Calculated properties

GFN1-xTB (tight binding) predicts that ordered AgCl0.5Br0.5 [I-42d, #122] has a shear modulus (Hill average) of 5.31 GPa, a Young's modulus (Hill average) of 15.24 GPa, an elastic constant C11 of 42.71 GPa, an elastic constant C12 of 36.30 GPa, an elastic constant C13 of 36.86 GPa and an elastic constant C33 of 43.30 GPa.

MACE-MPA-0 (machine-learned potential) predicts that TaMn5Al4 [P4/mmm] has a shear modulus (Hill average) of 64.79 GPa, a Young's modulus (Hill average) of 166.8 GPa, an elastic constant C11 of 166.4 GPa, an elastic constant C12 of 127.3 GPa, an elastic constant C13 of 98.83 GPa and an elastic constant C33 of 194.3 GPa.

PET-OMat-S+D3(BJ) (machine-learned potential) gives P8Se11S [P1] (remark: doubtful: it relaxed to a cell whose proportions differ from the given one's by over 8%) a shear modulus (Hill average) of 14.99 GPa, a Young's modulus (Hill average) of 35.48 GPa, a highest zone-centre vibration of the computed cell of 443.6 cm⁻¹, an energy of mixing from P2S3 and P2Se3 in the P21/c structure of -1.535 meV/atom and a Poisson's ratio (Hill average) of 0.183.

MACE-MPA-0 (machine-learned potential) gives RuCo8 [I4/mmm, #139] a shear modulus (Hill average) of 106.3 GPa, a Young's modulus (Hill average) of 271.3 GPa, an elastic constant C11 of 366.7 GPa, an elastic constant C12 of 84.32 GPa, an elastic constant C13 of 153.9 GPa and an elastic constant C33 of 295.1 GPa.

MACE-MPA-0 (machine-learned potential) gives MgB2S4 [I4/m, #87] a shear modulus (Hill average) of 29.89 GPa, a Young's modulus (Hill average) of 71.83 GPa, an elastic constant C11 of 66.86 GPa, an elastic constant C12 of 32.66 GPa, an elastic constant C13 of 7.37 GPa and an elastic constant C33 of 139.0 GPa.

PET-OMAD-S (machine-learned potential) gives Ba8Sr6Ir [R-3, #148] a shear modulus (Hill average) of 6.69 GPa, a Young's modulus (Hill average) of 16.26 GPa, an elastic constant C11 of 20.65 GPa, an elastic constant C12 of 5.08 GPa, an elastic constant C13 of 2.68 GPa and an elastic constant C33 of 23.76 GPa.

PET-OMat-S (machine-learned potential) gives In2Ga6As6BiP [Pm, #6] a shear modulus (Hill average) of 28.80 GPa, a Young's modulus (Hill average) of 72.90 GPa, a highest zone-centre vibration of the computed cell of 312.0 cm⁻¹, an energy of mixing from InGa3As3P and InGa3As3Bi in the R3m structure of 13.27 meV/atom, a Poisson's ratio (Hill average) of 0.266 and a longitudinal speed of sound in a polycrystal of 4.108 km/s.

rVV10 predicts that Zn5HgS6 [P1, #1] has a shear modulus (Hill average) of 30.61 GPa, a Young's modulus (Hill average) of 79.32 GPa, a highest zone-centre vibration of the computed cell of 338.6 cm⁻¹, a Poisson's ratio (Hill average) of 0.296, a longitudinal speed of sound in a polycrystal of 4.542 km/s and a transverse speed of sound in a polycrystal of 2.446 km/s.

MACE-MPA-0 (machine-learned potential) gives Zr4GaC [P4/mcc, #124] a shear modulus (Hill average) of 38.51 GPa, a Young's modulus (Hill average) of 103.7 GPa, an elastic constant C11 of 170.9 GPa, an elastic constant C12 of 100.6 GPa, an elastic constant C13 of 73.53 GPa and an elastic constant C33 of 179.1 GPa.

SevenNet-0 (machine-learned potential) gives Rb2CaZn2SeS3 [Cm, #8] a shear modulus (Hill average) of 13.18 GPa, a Young's modulus (Hill average) of 33.94 GPa, a highest zone-centre vibration of the computed cell of 282.4 cm⁻¹, an energy of mixing from Rb2CaZn2Se4 and Rb2CaZn2S4 in the C2/m structure of 0.029 meV/atom, a Poisson's ratio (Hill average) of 0.288 and a longitudinal speed of sound in a polycrystal of 3.517 km/s.

MACE-MPA-0 (machine-learned potential) gives Y6C2PS3 [C2/m, #12] a shear modulus (Hill average) of 66.97 GPa, a Young's modulus (Hill average) of 162.2 GPa, a Poisson's ratio (Hill average) of 0.211, a longitudinal speed of sound in a polycrystal of 6.223 km/s, a transverse speed of sound in a polycrystal of 3.766 km/s and an elastic Debye temperature of 456.1 K.

PET-OMat-S (machine-learned potential) predicts that Ta3W2Mo3 [Immm, #71] has a shear modulus (Hill average) of 88.91 GPa, a Young's modulus (Hill average) of 237.6 GPa, a Poisson's ratio (Hill average) of 0.336, a longitudinal speed of sound in a polycrystal of 4.912 km/s, a transverse speed of sound in a polycrystal of 2.441 km/s and an elastic Debye temperature of 319.3 K.

HSE predicts that AgZnAlSe3 [P1] has a shear modulus (Hill average) of 22.36 GPa, a Young's modulus (Hill average) of 59.39 GPa, a Poisson's ratio (Hill average) of 0.328, a longitudinal speed of sound in a polycrystal of 4.187 km/s, a transverse speed of sound in a polycrystal of 2.119 km/s and an elastic Debye temperature of 244.2 K.

PET-OMat-S (machine-learned potential) gives Nb3MoRu [Cmcm, #63] a shear modulus (Hill average) of 84.71 GPa, a Young's modulus (Hill average) of 224.6 GPa, a Poisson's ratio (Hill average) of 0.326, a longitudinal speed of sound in a polycrystal of 5.910 km/s, a transverse speed of sound in a polycrystal of 3.005 km/s and an elastic Debye temperature of 391.1 K.

EAM (force field) gives Co2Pt2Ni3 [C2/m, #12] a shear modulus (Hill average) of 59.89 GPa, a Young's modulus (Hill average) of 163.6 GPa, a Poisson's ratio (Hill average) of 0.366, a longitudinal speed of sound in a polycrystal of 4.526 km/s, a transverse speed of sound in a polycrystal of 2.083 km/s and an elastic Debye temperature of 307.3 K.

SevenNet-0 (machine-learned potential) gives RuFeP4 [P2/m, #10] a shear modulus (Hill average) of 45.84 GPa, a Young's modulus (Hill average) of 125.8 GPa, a Poisson's ratio (Hill average) of 0.372, a longitudinal speed of sound in a polycrystal of 6.318 km/s, a transverse speed of sound in a polycrystal of 2.852 km/s and an elastic Debye temperature of 399.3 K.

MACE-MPA-0 (machine-learned potential) predicts that FeCo2Ge2 [Pmma, #51] has a shear modulus (Hill average) of 56.74 GPa, a Young's modulus (Hill average) of 152.8 GPa and a Poisson's ratio (Hill average) of 0.347.

PBE0-1/3 gives MgIn2SeSTe2 [P1, #1] a shear modulus (Hill average) of 15.11 GPa, a Young's modulus (Hill average) of 38.45 GPa, a highest zone-centre vibration of the computed cell of 320.2 cm⁻¹, an energy of mixing from MgIn2Se2Te2 and MgIn2S2Te2 in the C2 structure of 0.223 meV/atom, a Poisson's ratio (Hill average) of 0.272 and a longitudinal speed of sound in a polycrystal of 3.216 km/s.

PET-OMAD-S+D3(BJ) (machine-learned potential) predicts that ordered Mg2Al1.5Ga0.5Te2Se3 [Cm, #8] has a shear modulus (Hill average) of 17.81 GPa, a Young's modulus (Hill average) of 47.17 GPa, a highest zone-centre vibration of the computed cell of 394.2 cm⁻¹, an energy of mixing from Mg2Ga2Te2Se3 and Mg2Al2Te2Se3 in the P-3m1 structure of -0.435 meV/atom and a Poisson's ratio (Hill average) of 0.324.

SevenNet-0 (machine-learned potential) gives LaPrAg2O5 [Cm, #8] a shear modulus (Hill average) of 30.78 GPa, a Young's modulus (Hill average) of 81.71 GPa, a highest zone-centre vibration of the computed cell of 470.6 cm⁻¹, a Poisson's ratio (Hill average) of 0.327, a longitudinal speed of sound in a polycrystal of 4.186 km/s and a transverse speed of sound in a polycrystal of 2.121 km/s.

SevenNet-0 (machine-learned potential) gives Ba2Ca2Au4BiSb3 [Cm, #8] a shear modulus (Hill average) of 11.54 GPa, a Young's modulus (Hill average) of 31.60 GPa, a highest zone-centre vibration of the computed cell of 136.9 cm⁻¹, an energy of mixing from BaCaAu2Sb2 and BaCaAu2Bi2 in the P-3m1 structure of -4.184 meV/atom, a Poisson's ratio (Hill average) of 0.369 and a longitudinal speed of sound in a polycrystal of 2.624 km/s.

SevenNet-0 (machine-learned potential) predicts that Au5CuNi3 [Fmm2, #42] (remark: doubtful: it relaxed to a cell whose proportions differ from the given one's by over 8%) has a shear modulus (Hill average) of 20.45 GPa, a Young's modulus (Hill average) of 58.64 GPa, a highest zone-centre vibration of the computed cell of 183.4 cm⁻¹, an energy of mixing from Au5Cu4 and Au5Ni4 in the I4/mmm structure of 4.333 meV/atom, a Poisson's ratio (Hill average) of 0.434 and a longitudinal speed of sound in a polycrystal of 3.423 km/s.

PET-OMat-S (machine-learned potential) gives MgHfAs [Fmmm, #69] a shear modulus (Hill average) of 32.80 GPa, a Young's modulus (Hill average) of 85.15 GPa, a Poisson's ratio (Hill average) of 0.298, a longitudinal speed of sound in a polycrystal of 3.881 km/s, a transverse speed of sound in a polycrystal of 2.082 km/s and an elastic Debye temperature of 253.7 K.

PET-OMat-S (machine-learned potential) predicts that YRhAl5 [P4/mmm] has a shear modulus (Hill average) of 65.66 GPa, a Young's modulus (Hill average) of 158.8 GPa, an elastic constant C11 of 188.4 GPa, an elastic constant C12 of 31.61 GPa, an elastic constant C13 of 49.72 GPa and an elastic constant C33 of 181.5 GPa.